Compound	Symmetry	Case	Theory	Remark	Result
Cl adatom on free-standing monolayer SnO	-	-	r2SCAN+rVV10	one charge is never the lowest in HSE06 (negative U); such values missed their lab check	(+/0) thermodynamic transition level above the valence band edge 1.41 eV; (+/0) thermodynamic transition level below the conduction band edge 2.01 eV; Fermi-level position of the +1/0 charge-state transition, with the vacuum level as zero -4.45 eV; (0/-) thermodynamic transition level above the valence band edge 1.08 eV; (0/-) thermodynamic transition level below the conduction band edge 2.34 eV; Fermi-level position of the 0/-1 charge-state transition, with the vacuum level as zero -4.78 eV
migration of boron in the plane of the coincidence interface between Ir(111) and the N-terminated (111) face of TiN	-	matched at 16:13 surface cells, rotated by 13.9°, TiN strained by 0.8% and 0.8%	RPBE	the same calculation in r2SCAN missed its lab check; an idealized interface	E(substitutional B) − E(most stable B state there) 0.00 eV; E(B_i) − E(most stable B state there) 0.38 eV
Pca2_1 Hf0.5Zr0.5O2(111) ferroelectric capacitor with Rh(111) electrodes under short-circuit boundary conditions	-	6 cation planes thick, ordered alloy, fcc Rh strained to fit the film, abrupt single-domain model, polarization counted from cubic fluorite, with 1 O removed for each outermost cation at its top interface, at the top electrode	RPBE on r2SCAN+rVV10 geometries	the same calculation in r2SCAN+rVV10 missed its lab check; includes any change in the interface's bonding	change in electron barrier height on polarisation reversal (pointing away from the electrode minus towards it) 0.26 eV
monoclinic HfO2	P2_1/c	Nb–Mg complex (NbHf–MgHf), charge -2, spin 1/2, about C1 symmetry	PBEsol on HSE06 geometries	-	integrated spin density summed over all Hf sites 0.08 electrons; integrated spin density summed over all Mg sites 0.00 electrons; integrated spin density summed over all Nb sites 0.68 electrons; integrated spin density summed over all O sites 0.23 electrons
the reaction Mo((CH3)3CN)Cl2* → Mo((CH3)3CN)Cl* + Cl* on Mo(110)	-	-	rev-vdW-DF2	this method puts whole depositions too far uphill; a bond is so stretched that an adsorbate may be little more than its pieces	reaction energy with each species adsorbed separately -0.75 eV
ZB GaAs	-	vacancy–Ga complex (VAs–GaAs), net spin 0 μB at charge +1 and 1 μB at charge 0, in a metastable form at charge 0	HSE06 + one-dimensional multiphonon theory	depends on where the coupling is taken; such values missed their lab check badly, and real capture can be far faster	hole trapping cross-section at 300 K, direct multiphonon mechanism, trap charge 0 before capture 5.8e-15 cm²; hole trapping cross-section at 150 K, direct multiphonon mechanism, trap charge 0 before capture 3.1e-15 cm²; hole trapping cross-section at 450 K, direct multiphonon mechanism, trap charge 0 before capture 8.7e-15 cm²; Cp (300 K, direct multiphonon capture, defect charge q = 0 before capture) 8.9e-08 cm³/s; activation energy of the hole capture cross section near 300 K for charge state 0 0.03 eV
interstitial Ag in amorphous GeSe2	-	mean over cells' lowest sites	HSE06 on r2SCAN geometries	not checked against measurements; a learned potential made the glass; the guest binds to a flaw of the glass in some cells; a charge between them is left out, as it didn't stay on the guest	(+/-) thermodynamic transition level above the valence band edge 0.78 eV
an O vacancy holding one H in amorphous In-Ga-Sn oxide (In:Ga:Sn = 4:1:1)	-	11 sampled sites that can trap electrons, Fermi level at the conduction band minimum	HISS	a learned potential made the glass; not checked against measurements	fraction of sites where charge state +1 has the lowest formation energy 100 %
wurtzite ZnO	P6_3mc	Sn–Mg complex (SnZn–MgZn), charge +1, spin 1/2, about Cs symmetry, nucleus: Zn with 4 O at 1.94 to 2.04 Å, 3.31 Å from the atom with the most spin, mean of 2 alike	HSE	probably depends on the cell's size	⁶⁷Zn quadrupolar coupling constant CQ 14.0 MHz; EFG asymmetry parameter η 0.36; net spin within the atom's Voronoi cell 0.012 electrons; site-projected net spin of s character (PAW sphere) 0.004 electrons; p-orbital spin population in the atom's PAW sphere 0.001 electrons
substrate-free Hf0.5Zr0.5O2 film 8 cation layers thick, cut parallel to the (101) plane of the non-polar Pbcn crystal	-	indexed on a 4.9 × 5.7 × 5.2 Å cell, Hf and Zr in alternate planes, with 2 H2O taken up on each face per 41 Å² cell	r2SCAN+rVV10	not checked against measurements; it may have no barrier to the lower form; sensitive to the arrangement of H; only metastable; the k-mesh can miss a band edge	ionization energy of the surface with the higher vacuum level 6.99 eV; ionisation potential referenced to the lower of the two faces' vacuum levels 6.87 eV; higher-vacuum-level-side electron affinity 1.93 eV; electron affinity Eea of the termination with the lower vacuum energy 1.80 eV; theoretical Eg (counting any surface states) 5.06 eV
amorphous Ga-Zn oxide (Ga:Zn = 1:2)	-	Zn atom (neighbours O at 1.90 and 1.93 Å; nearest metal Zn at 2.59 Å; 2.83 Å from the defect) at an O vacancy holding one H (charge 0; as H on metal; the missing O was bonded to 1 Ga and 3 Zn; nearest metals Ga at 2.0 Å, Zn at 2.0 Å, Zn at 2.5 Å, Zn at 2.5 Å and Zn at 2.8 Å)	HSE06 on r2SCAN geometries	a learned potential made the glass; this form is never the stable one in HSE06	spin-up minus spin-down s-electron count in the atomic PAW sphere 0.085 electrons; p-orbital spin population in the atom's PAW sphere 0.059 electrons; spin-up minus spin-down d occupation in the atom's PAW sphere 0.007 electrons
(2×2)-O_hcp/Ru(0001) at θ_O = 0.25	-	C atom (bonded to 3 H and F) of intact adsorbed CH3F, coverage 0.99 per nm²	PBEsol ΔSCF on r2SCAN+rVV10 geometries	not checked against measurements	vacuum-referenced C 1s BE shift (adsorbate-free substrate's work function added) from the gas-phase CH3F value for C with bonds to 3 H and F -1.67 eV